| Crystal | Symmetry | Theory | Result |
|---|---|---|---|
| hexagonal GaAlSe2 | P-6m2 | ensemble Monte Carlo (on r2SCAN's valleys corrected by HSE06) | electron drift velocity at 20 kV/cm 0.147 10⁷ cm/s |
| rhombohedral Zr4TlC3 (0001) | R-3m | DFT-r2SCAN | γ_surf 1.65 J m⁻² |
| tetragonal Mg4MnTe5 | I-4 | r2SCAN+rVV10, with HSE06's ε∞ | highest piezoelectric coupling k² for thickness-longitudinal vibration 0.5 %; g33,max 62.9 mV m/N; maximum energy harvesting figure of merit e31,f²/ε 0.3 GPa; maximum thickness-shear electromechanical coupling coefficient k² 1.4 % |
| rhombohedral CuInF6 | R-3 | DFT-HSE06 | mean free path above which phonons carry half of the heat at room temperature (Boltzmann transport, HSE06) 26.3 nm; 4ph share of the total scattering rate of heat-carrying phonons at room temperature (HSE06 phonon BTE) 11.4 % |
| BiScTe3 | R3m | r2SCAN+rVV10 | lattice thermal conductivity along the a axis at room temperature from the Boltzmann transport equation with r2SCAN 3.03 W/mK; lattice contribution to the thermal conductivity along b at room temperature (Boltzmann transport, r2SCAN meta-GGA) 3.03 W/mK; lattice thermal conductivity along [001] at room temperature obtained by solving the BTE with r2SCAN force constants 0.98 W/mK; MFP below which phonons contribute 50% of κ_lat at room temperature (r²SCAN, BTE) 36.8 nm; relative weight of four-phonon processes in the scattering of heat-conducting phonons at room temperature (r2SCAN Boltzmann transport) 8.0 %; κ_lat along the highest-conductivity axis (T = 300 K, r2SCAN+rVV10) 3.0 W/mK |
| orthorhombic Ba4P | Fdd2 | DFT-r2SCAN | crystallographic density Dx 3.50 g/cm³; E_coh per atom 2.91 eV atom⁻¹; total DOS at the Fermi energy 0.25 per eV per atom |
| monoclinic SrCa(O2)2 | C2/m | DFT-r2SCAN | volume 13.0 Å^3/atom |
| rhombohedral Bi3InTe6 | R3m | r2SCAN+rVV10 | magnetic moment per atom 0.00 μ_B/atom |
| hexagonal Ba2Zn6Ge3 | P-62m | anisotropic Eliashberg theory in r2SCAN | superconducting transition temperature from anisotropic Eliashberg theory in r2SCAN, including any correction for spin-orbit coupling 2.0 K |
| orthorhombic Zr3Sn4Sb2 | C222 | DFT-r2SCAN | compression modulus 97 GPa |
| tetragonal KBaAg2Te4 (101) | I4mm | r2SCAN+rVV10 | γ_surf 0.51 J m⁻² |
| rhombohedral Ca2CuO2Cl (10-14) | R-3m | r2SCAN+rVV10 | γ_surf 0.78 J m⁻² |